Calculated properties

Crystal	Symmetry	System	Method	CBM depth below vacuum [eV]
CdGa2GeO6(0 0 1) slab	C2/c	7.9 Å thick film	vdW-DF2	6.1